Relaxed structures from a DFT study of interstitial H near the interface of Al2O3 on Si(001)

They can include metastable forms and reference structures, such as a clean host or a free molecule. Learned potentials proposed many of the starting structures, and made any amorphous part.

A periodic cell (Al108H9O186Si208, charge -1), relaxed in HSE06:
511
Lattice="10.8885 10.8885 0 -10.8885 10.8885 0 0.0498 0.3116 31.9149" pbc="T T T"
O 1.419 4.234 0.086
O -6.868 7.102 0.125
O 4.019 7.101 0.128
O 1.418 15.125 0.088
Si 0.215 5.295 0.541
Si -5.794 5.933 0.536
Si 5.092 5.929 0.535
Si -4.888 10.433 0.507
Si 5.998 10.431 0.513
Si 0.213 16.186 0.546
Si -2.519 2.589 0.553
Si -2.521 13.478 0.554
Si -0.196 0.467 0.682
Si 2.54 3.19 0.723
Si -7.866 8.259 0.721
Si 3.022 8.254 0.732
Si -3.159 8.779 0.667
Si 7.728 8.779 0.669
Si -0.199 11.353 0.688
Si 2.538 14.08 0.723
Si -4.101 6.989 1.85
Si 1.364 6.965 1.817
Si 6.786 6.986 1.849
Si -4.022 12.236 1.843
Si 6.868 12.236 1.843
Si 1.365 17.859 1.811
Si -1.343 4.178 1.891
Si -1.401 9.722 1.898
Si 9.489 9.723 1.893
Si -1.344 15.067 1.893
Si 1.414 1.56 1.987
Si 4.095 4.351 1.986
Si -6.592 9.683 2.001
Si 4.297 9.68 2.009
Si 1.414 12.449 1.987
Si 4.095 15.241 1.984
Si -2.699 5.61 3.176
Si 0.028 8.332 3.185
Si -8.051 11.054 3.245
Si 2.836 11.054 3.248
Si -5.376 13.741 3.156
Si 5.513 13.742 3.154
Si -2.7 16.498 3.177
Si 0.029 19.223 3.18
Si -0.007 2.874 3.339
Si 2.699 5.671 3.318
Si -0.009 13.763 3.339
Si 2.699 16.564 3.313
Si -5.358 8.284 3.381
Si 5.532 8.28 3.385
Si -2.689 11.046 3.36
Si 8.202 11.046 3.358
Si -4.042 4.233 4.551
Si -1.34 6.977 4.567
Si -9.475 9.689 4.559
Si 1.413 9.689 4.562
Si -6.737 12.444 4.602
Si 4.152 12.446 4.601
Si -4.042 15.121 4.552
Si 1.373 15.158 4.645
Si -1.339 17.868 4.564
Si -1.333 1.521 4.697
Si 1.374 4.265 4.651
Si -6.794 6.976 4.678
Si 4.095 6.973 4.682
Si -4.017 9.661 4.709
Si 6.876 9.66 4.708
Si -1.334 12.41 4.697
Si 0.071 0.145 5.97
Si -2.703 2.915 5.99
Si 2.767 2.894 5.971
Si -5.403 5.582 5.953
Si 0.015 5.636 5.979
Si 5.487 5.579 5.957
Si -2.649 8.306 6.017
Si 8.244 8.305 6.017
Si -8.144 8.359 5.99
Si 2.744 8.356 5.992
Si 0.068 11.035 5.971
Si -5.404 11.069 5.994
Si 5.487 11.07 5.991
Si -2.703 13.803 5.991
Si 2.766 13.788 5.965
Si 0.017 16.528 5.976
Si 1.412 1.52 7.334
Si 4.129 4.246 7.329
Si -1.333 4.27 7.344
Si -4.048 6.945 7.334
Si 6.846 6.944 7.334
Si 1.392 6.987 7.346
Si -6.779 9.71 7.347
Si -1.286 9.69 7.342
Si 4.113 9.71 7.344
Si 9.607 9.689 7.343
Si 1.411 12.416 7.328
Si 4.125 15.14 7.324
Si -1.331 15.161 7.341
Si 1.393 17.879 7.343
Si -4.045 12.431 7.358
Si 6.845 12.431 7.356
Si 0.035 2.887 8.688
Si -2.684 5.617 8.714
Si 2.777 5.614 8.684
Si -5.405 8.333 8.688
Si 5.489 8.333 8.684
Si 0.052 8.351 8.713
Si -8.133 11.055 8.716
Si -2.655 11.059 8.692
Si 2.755 11.062 8.703
Si 8.24 11.06 8.689
Si -5.414 13.794 8.704
Si 0.036 13.781 8.686
Si 5.472 13.798 8.694
Si -2.678 16.505 8.716
Si 2.777 16.51 8.683
Si 0.058 19.24 8.717
Si 1.405 4.253 10.031
Si -1.326 7.009 10.048
Si -4.022 9.693 10.039
Si 6.877 9.691 10.034
Si -6.769 12.424 10.042
Si 4.121 12.426 10.033
Si 1.406 15.151 10.03
Si -1.313 1.531 10.086
Si -4.049 4.256 10.058
Si -6.754 6.971 10.068
Si 4.14 6.968 10.058
Si -9.492 9.704 10.098
Si 1.397 9.712 10.079
Si -1.315 12.424 10.079
Si -4.039 15.143 10.062
Si -1.317 17.895 10.05
Si -2.717 2.888 11.424
Si 2.746 2.873 11.394
Si -5.353 5.641 11.439
Si 0.044 5.642 11.36
Si 5.539 5.637 11.434
Si -8.122 8.327 11.428
Si -2.676 8.348 11.441
Si 2.768 8.334 11.4
Si 8.225 8.348 11.439
Si -5.367 11.09 11.369
Si 5.529 11.094 11.354
Si -2.709 13.773 11.434
Si 2.752 13.771 11.383
Si 0.052 16.536 11.375
Si 0.038 0.172 11.481
Si 0.033 11.06 11.466
Si -1.359 4.32 12.684
Si 1.384 6.982 12.749
Si -6.709 9.722 12.686
Si 4.197 9.713 12.657
Si -6.724 15.1 12.689
Si 4.166 15.097 12.694
Si -1.343 15.205 12.697
Si 1.408 1.549 12.825
Si -1.363 9.718 12.841
Si -4.061 12.408 12.83
Si 1.41 12.44 12.797
Si 6.833 12.402 12.824
Si -3.974 17.876 12.841
Si 1.385 17.86 12.792
Si -3.987 6.992 12.854
Si 9.534 9.709 12.852
Si -0.059 2.987 14.037
Si 2.815 5.573 13.972
Si 2.876 11.032 14.037
Si -0.044 13.855 14.049
Si 2.827 16.437 14.011
Si -0.002 8.313 14.147
Si -5.366 8.447 14.105
Si 5.544 8.448 14.088
Si -8.024 11.027 14.09
Si -2.603 5.602 14.219
Si -5.448 13.776 14.17
Si 5.466 13.79 14.166
Si -2.605 16.481 14.22
Si 0.01 19.214 14.189
Si -2.742 11.064 14.263
Si 8.16 11.071 14.26
Si 4.17 6.992 15.235
Si 1.433 4.252 15.301
Si -6.74 6.996 15.27
Si 1.467 9.706 15.328
Si -9.433 9.72 15.412
Si 1.447 15.096 15.355
Si -1.371 1.672 15.497
Si -4.035 4.228 15.536
Si 4.116 12.394 15.544
Si -1.388 12.565 15.504
Si -4.046 15.103 15.522
Si -6.8 12.414 15.582
Si -1.281 6.982 15.664
Si -4.125 9.719 15.705
Si 6.789 9.71 15.694
Si -1.278 17.847 15.672
Si 0.503 0.686 16.432
Si 0.471 11.508 16.374
Si 2.16 13.185 16.548
Si 2.167 2.404 16.562
Si -5.185 5.932 16.643
Si 5.7 5.922 16.632
Si 2.714 8.184 16.585
Si 2.666 19.032 16.645
Si 0.545 5.867 16.73
Si 0.516 16.694 16.766
Si -2.91 8.136 17.006
Si -2.925 13.629 17.037
Si 7.992 13.623 17.021
Si -2.903 19.005 17.01
O 1.587 7.094 17.077
Si 5.619 11.344 17.071
Si -5.292 11.359 17.085
O 1.562 17.905 17.157
O -4.031 6.946 17.272
O -4.04 17.83 17.259
O -3.906 12.293 17.493
O 6.994 12.284 17.488
H -8.264 11.434 17.74
H 0.082 0.307 17.808
H 4.925 5.373 17.76
O -7.29 8.644 17.843
O 3.615 8.736 17.792
H 0.164 11.204 17.801
H 4.938 16.258 17.771
O 2.223 2.923 18.077
O 0.459 5.176 18.202
O 2.168 13.24 18.212
O 0.434 15.92 18.21
O 8.528 8.744 18.387
O -2.361 8.779 18.374
O -2.54 3.317 18.462
O -2.579 14.24 18.466
O -5.619 11.245 18.734
O 5.221 11.283 18.702
Al -9.171 11.558 19.115
Al 1.062 3.674 19.195
Al 1.054 14.49 19.245
O 1.478 10.039 19.281
Al 1.616 11.74 19.275
Al 3.722 8.268 19.449
O -9.47 9.885 19.363
Al -3.857 11.759 19.405
Al 7.076 11.779 19.382
Al -7.194 8.231 19.506
O 0.481 1.99 19.576
O 5.415 7.586 19.645
O -2.102 11.486 19.598
O 8.834 11.471 19.575
O 2.485 15.519 19.618
O -5.473 7.572 19.67
O 0.345 12.917 19.69
O 2.415 4.752 19.798
Al 1.12 6.068 19.786
O -5.53 15.578 19.835
O 5.379 15.584 19.822
Al 1.151 16.891 19.773
O -2.961 5.563 19.873
Al -2.232 9.608 19.934
Al 8.658 9.625 19.92
O -3.001 16.472 19.863
O 2.228 7.505 19.993
Al -3.167 3.728 20.142
Al -4.623 6.112 20.078
O -0.205 7.233 20.148
Al -3.236 14.636 20.139
Al -4.662 17.007 20.081
O -0.223 18.034 20.12
O 2.239 18.289 20.076
O -3.949 10.147 20.343
O 6.929 10.171 20.288
O -4.301 13.178 20.303
O 6.618 13.175 20.297
Al 0.854 8.794 20.363
Al -6.44 11.095 20.389
Al 4.463 11.117 20.375
O -7.989 11.912 20.442
Al 0.811 19.578 20.426
Al -0.931 1.561 20.546
O 0.116 4.683 20.494
O 2.911 11.947 20.483
Al 3.877 4.425 20.628
Al -1.054 12.46 20.635
Al 3.894 15.299 20.591
O 0.271 15.52 20.582
Al -1.741 6.557 20.724
O -6.6 9.402 20.694
O 4.299 9.426 20.657
Al -1.808 17.497 20.7
O -0.72 9.643 20.821
Al 6.029 8.737 20.94
O -0.766 20.444 20.868
Al -4.867 8.718 20.959
O -2.792 8.057 21.077
O -2.848 18.968 21.078
O -1.768 3.042 21.156
O -1.82 13.995 21.161
O -6.79 13.884 21.64
O 4.155 13.902 21.633
O -4.739 6.537 21.827
O 6.126 6.552 21.827
O -5.627 11.596 21.894
O 5.239 11.614 21.899
O -0.226 0.895 22.008
Al -8.169 12.783 21.969
Al 5.877 13.373 22.046
O 6.973 14.899 22.049
O 3.423 16.352 22.038
Al -0.407 4.353 22.128
O 3.451 5.479 22.086
O 1.378 9.205 22.121
O -0.278 11.811 22.065
Al 2.843 12.766 22.058
Al -5.045 13.363 22.054
O -3.961 14.914 22.063
Al -0.465 15.324 22.146
O -1.818 16.563 22.229
O 1.354 20.037 22.163
O 1.475 3.148 22.32
O -1.788 5.626 22.26
O 1.56 13.975 22.405
Al -0.246 10.022 22.531
Al -0.25 20.903 22.529
O -4.662 9.105 22.729
O 6.202 9.123 22.716
Al 4.684 6.461 22.801
Al 4.686 17.312 22.772
Al -2.668 8.406 22.869
Al 8.2 8.42 22.878
Al -4.2 10.905 22.88
Al 6.654 10.913 22.901
O -3.51 12.532 22.906
O 7.358 12.532 22.925
Al -2.541 3.075 22.964
Al 2.187 4.623 22.983
O 0.733 5.579 23.023
Al -2.561 13.985 22.963
Al 2.177 15.515 22.995
Al -3.633 5.533 23.098
Al -3.666 16.437 23.105
O 0.721 16.48 23.056
O -0.883 8.273 23.178
O -0.906 19.174 23.223
O -6.885 7.923 23.269
O 3.987 7.963 23.262
O -2.523 10.18 23.251
O 8.324 10.188 23.26
O 2.188 11.748 23.323
O -8.739 11.804 23.309
Al -8.442 8.717 23.419
Al 2.419 8.74 23.41
O -0.809 14.055 23.433
Al 0.402 1.741 23.528
O -0.811 3.112 23.462
Al 0.453 12.707 23.489
Al 0.019 6.95 23.924
O -3.213 7.12 23.957
O -5.577 13.609 23.963
O 5.281 13.598 23.975
O -5.39 16.449 24.042
O 5.509 16.426 24.017
Al 0.027 17.866 23.958
O -3.238 18.022 23.96
O -0.18 21.72 24.237
O -2.921 4.306 24.316
Al -5.887 9.16 24.256
Al 4.971 9.162 24.278
O -0.122 10.779 24.259
O -2.917 15.22 24.31
O 2.979 4.1 24.449
O -5.132 10.806 24.478
O 5.706 10.807 24.484
O 2.986 15.029 24.469
O 1.469 7.795 24.567
O 1.487 18.693 24.598
O 3.175 9.713 24.747
O -7.665 9.76 24.67
Al -6.139 15.067 24.705
Al 4.758 15.069 24.72
Al -1.743 10.445 24.838
Al 9.105 10.458 24.835
Al -8.703 11.312 25.058
Al 2.119 11.302 25.076
Al -5.78 12.291 25.069
Al 5.065 12.291 25.088
O 1.058 2.006 25.315
O -0.606 6.115 25.347
O 1.043 12.932 25.28
O -0.609 17.02 25.368
Al -2.003 5.041 25.582
Al -3.482 7.657 25.632
Al 7.397 7.665 25.642
O -5.168 8.279 25.642
O 5.712 8.285 25.649
Al -2.006 15.94 25.591
O -2.324 9.015 25.708
O 8.553 9.024 25.71
O -7.412 12.433 25.668
O 3.434 12.426 25.682
Al 2.343 3.102 25.85
Al 2.337 14.001 25.852
Al 2.012 8.428 26.178
O -2.334 11.454 26.192
O 8.529 11.46 26.194
Al 2 19.296 26.219
O -3.142 6.088 26.44
O -9.425 10.196 26.421
O -3.147 16.982 26.445
O 1.434 10.207 26.451
O -6.377 15.207 26.484
O 4.515 15.21 26.498
O 1.864 4.857 26.628
O -5.001 12.874 26.562
O 5.862 12.867 26.575
O 1.86 15.752 26.643
O -1.011 4.209 26.813
O 3.478 7.417 26.754
O -1.015 15.101 26.818
O 3.477 18.309 26.762
Al 0.287 5.734 26.915
Al 0.28 16.62 26.934
Al 3.429 5.685 27.062
Al 3.431 16.575 27.072
O 0.809 7.507 27.173
Al -3.524 12.231 27.183
Al 7.346 12.236 27.191
O 0.8 18.393 27.203
Al -5.676 8.102 27.418
Al 5.196 8.101 27.422
Al -2.654 9.735 27.358
Al 8.23 9.744 27.361
O -3.64 8.274 27.681
O 7.247 8.279 27.683
Al -10.462 10.856 27.72
O -8.109 13.733 27.707
Al -6.138 13.732 27.679
O 2.773 13.74 27.717
Al 4.742 13.737 27.697
Al 0.413 10.849 27.756
O -0.938 20.61 27.939
Al -1.216 2.966 27.989
O -0.948 9.713 27.958
Al -1.216 13.858 27.999
Al -3.259 6.577 28.16
O -3.825 10.867 28.228
O 7.059 10.872 28.239
O -2.922 13.517 28.175
O 7.963 13.522 28.172
Al -3.267 17.47 28.168
O -0.264 1.513 28.321
O -5.228 6.52 28.25
O 5.661 6.524 28.256
O -0.267 12.403 28.335
O -6.186 9.405 28.391
O 4.697 9.408 28.395
O -1.447 6.888 28.538
Al -0.234 8.124 28.474
Al -0.251 19.022 28.491
O -1.458 17.782 28.553
O 0.511 5.23 28.683
O 0.503 16.117 28.697
Al 1.913 4.191 28.759
O 3.338 5.255 28.833
O -6.439 12.224 28.79
O 4.442 12.229 28.805
Al 1.91 15.085 28.772
O 3.337 16.147 28.844
O -9.087 10.942 28.928
O 1.8 10.947 28.947
Al -8.168 12.424 28.947
Al 2.714 12.428 28.958
O -5.27 14.65 28.96
O 5.619 14.652 28.97
Al -5.42 10.733 29.133
Al 5.461 10.735 29.141
O -2.917 5.217 29.285
O -2.923 16.103 29.286
Al 5.013 5.383 29.416
Al 5.016 16.276 29.42
Al -3.586 14.512 29.531
Al 7.306 14.517 29.532
Al -1.067 5.406 29.616
Al -1.077 16.295 29.628
O -0.987 3.503 29.673
O -0.994 14.393 29.684
O 1.657 2.714 29.842
O 0.568 8.599 29.872
O 1.65 13.606 29.853
O 0.547 19.496 29.891
Al -0.013 2.085 30.159
Al -0.019 12.975 30.171
Al -9.492 9.957 30.377
Al 1.398 9.951 30.386
O -5.173 10.903 30.851
O 5.708 10.9 30.858
O -10.477 11.35 31.038
O 0.402 11.342 31.044
O -5.379 16.459 31.037
O 5.519 16.465 31.038
O -0.605 6 31.175
H -2.681 8.714 31.203
H 8.199 8.715 31.202
O -3.351 14.057 31.162
O 7.542 14.059 31.161
O -0.612 16.892 31.183
O -8.283 9.619 31.508
O 2.597 9.618 31.527
H -7.512 13.751 31.549
H 3.376 13.755 31.55
O -1.098 2.006 31.891
O -1.099 12.894 31.896
